clean Au(111), ordered monolayer of the thiol C2H6S (R-SH → RS* + ½ H2, R = ethyl), packing density 5.49 molecules/nm², 2 per supercell by rev-vdW-DF2 (remark: not checked against measurements; without the metal adatoms that real thiolates bind; without the herringbone reconstruction) -> average reaction energy per adsorbate (uncoated surface and gas as reference, negative = favourable) -0.54 eV, reaction energy per unit area relative to the uncoated surface and gas-phase molecules (negative = favorable) -3.0 eV/nm²
clean monoclinic WO3(001), ordered monolayer of the phosphonic acid C12H11O3P (R-PO(OH)2 → RPO3H* + H*, R = biphenyl-4-yl, H* on a surface anion), packing density 3.69 molecules/nm², 2 per supercell by r2SCAN+rVV10 on rev-vdW-DF2 geometries (remark: not checked against measurements; protons moved, so the layer isn't quite the equation's product) -> average reaction energy per adsorbate (uncoated surface and gas as reference, negative = favourable) -2.78 eV
clean monoclinic HfO2(-111), ordered monolayer of the amine C10H6F17N (R-NH2 → RNH2*, R = 1H,1H,2H,2H-perfluorodecyl), packing density 3.44 molecules/nm², 3 per supercell by BEEF-vdW on rev-vdW-DF2 geometries (remark: not checked against measurements) -> average reaction energy per adsorbate (uncoated surface and gas as reference, negative = favourable) -1.64 eV
hydroxylated α-Al2O3(0001), with 15.3 bridging OH per nm², ordered monolayer of the silanetriol C11H26O3Si (O-H* + R-Si(OH)3 → O-Si(OH)2R* + H2O, R = undecyl), 3.41 molecules per nm², 2 per cell by r2SCAN+rVV10 on rev-vdW-DF2 geometries (remark: not checked against measurements; the silanes aren't cross-linked) -> average reaction energy per adsorbate (uncoated surface and gas as reference, negative = favourable) -1.25 eV
clean W(110), ordered monolayer of the thiol C6H6S (R-SH → RS* + ½ H2, R = phenyl), packing density 4.72 molecules/nm², 2 per supercell by BEEF-vdW on rev-vdW-DF2 geometries (remark: not checked against measurements) -> average reaction energy per adsorbate (uncoated surface and gas as reference, negative = favourable) -2.29 eV, Φ_bare 5.06 eV
4H-SiC(0001), with one OH on each top Si atom, ordered monolayer of the silanetriol C12H28O3Si (O-H* + R-Si(OH)3 → O-Si(OH)2R* + H2O, R = dodecyl), 4.07 molecules per nm², 1 per cell by r2SCAN+rVV10 on rev-vdW-DF2 geometries (remark: not checked against measurements; on the hexagonally stacked one of this polytype's two terraces; the silanes aren't cross-linked) -> average reaction energy per adsorbate (uncoated surface and gas as reference, negative = favourable) -1.41 eV
clean Cu(111), ordered monolayer of the carboxylic acid C12H25NO2 (R-COOH → RCOO* + ½ H2, R = 11-aminoundecyl), packing density 5.21 molecules/nm², 2 per supercell by rev-vdW-DF2 (remark: not checked against measurements) -> average reaction energy per adsorbate (uncoated surface and gas as reference, negative = favourable) -1.51 eV, reaction energy per unit area relative to the uncoated surface and gas-phase molecules (negative = favorable) -7.9 eV/nm², Φ_bare 5.07 eV
adsorbate-free TiN(100), ordered monolayer of the amine C6H7N (R-NH2 → RNH2*, R = phenyl), packing density 3.2 molecules/nm², 2 per supercell by BEEF-vdW on rev-vdW-DF2 geometries (remark: not checked against measurements) -> average reaction energy per adsorbate (uncoated surface and gas as reference, negative = favourable) -0.82 eV, Φ_bare 3.14 eV
adsorbate-free anatase TiO2(101), ordered monolayer of the phosphonic acid C10H6F17O3P (R-PO(OH)2 → RPO3H* + H*, R = 1H,1H,2H,2H-perfluorodecyl, H* on a surface anion), packing density 2.58 molecules/nm², 1 per supercell by optB88-vdW on rev-vdW-DF2 geometries (remark: not checked against measurements) -> average reaction energy per adsorbate (uncoated surface and gas as reference, negative = favourable) -3.42 eV
clean Ta(110), ordered monolayer of the thiol C4H10S (R-SH → RS* + ½ H2, R = butyl), packing density 5.21 molecules/nm², 2 per supercell by r2SCAN+rVV10 on rev-vdW-DF2 geometries (remark: not checked against measurements) -> average reaction energy per adsorbate (uncoated surface and gas as reference, negative = favourable) -3.14 eV, Φ_bare 5.02 eV
α-quartz SiO2(0001) with 9.7 geminal silanols per nm², ordered monolayer of the silanetriol C11H26O3Si (O-H* + R-Si(OH)3 → O-Si(OH)2R* + H2O, R = undecyl), 3.25 molecules per nm², 2 per cell by r2SCAN+rVV10 on rev-vdW-DF2 geometries (remark: not checked against measurements; the silanes aren't cross-linked; includes a rearrangement of the surface) -> average reaction energy per adsorbate (uncoated surface and gas as reference, negative = favourable) -1.25 eV
bare monoclinic ZrO2(-111), ordered monolayer of the carboxylic acid C3H6O2 (R-COOH → RCOO* + H*, R = ethyl, H* on a surface anion), 4.51 molecules per nm², 2 per cell by optB88-vdW on rev-vdW-DF2 geometries (remark: not checked against measurements) -> average reaction energy per adsorbate (uncoated surface and gas as reference, negative = favourable) -2.15 eV
clean Mo(110), ordered monolayer of the phosphonic acid C11H25O3P (R-PO(OH)2 → RPO3H* + ½ H2, R = undecyl), packing density 4.77 molecules/nm², 1 per supercell by optB88-vdW on rev-vdW-DF2 geometries (remark: not checked against measurements) -> average reaction energy per adsorbate (uncoated surface and gas as reference, negative = favourable) -4.16 eV
adsorbate-free Cu2O(111), ordered monolayer of the phosphonic acid C11H25O4P (R-PO(OH)2 → RPO3H* + H*, R = 11-hydroxyundecyl, H* on a surface anion), packing density 4.84 molecules/nm², 3 per supercell by rev-vdW-DF2 (remark: not checked against measurements; a non-stoichiometric surface may be more stable; not every molecule is bonded to the surface; protons moved, so the layer isn't quite the equation's product; includes a rearrangement of the surface) -> average reaction energy per adsorbate (uncoated surface and gas as reference, negative = favourable) -2.90 eV, reaction energy per unit area relative to the uncoated surface and gas-phase molecules (negative = favorable) -14.0 eV/nm²
clean Ir(111), ordered monolayer of the thiol C4H10S (R-SH → RS* + ½ H2, R = butyl), packing density 5.24 molecules/nm², 1 per supercell by optB88-vdW on rev-vdW-DF2 geometries (remark: not checked against measurements; a thicker slab probably binds a little more strongly) -> average reaction energy per adsorbate (uncoated surface and gas as reference, negative = favourable) -1.92 eV
Si(100)-(2×1), with one H on each dimer atom, ordered monolayer of the alkyne C14H26 (Si-H* + R-C≡CH → Si-CH=CHR*, R = dodecyl), 3.38 molecules per nm², 2 per cell by r2SCAN+rVV10 on rev-vdW-DF2 geometries (remark: not checked against measurements) -> average reaction energy per adsorbate (uncoated surface and gas as reference, negative = favourable) -3.06 eV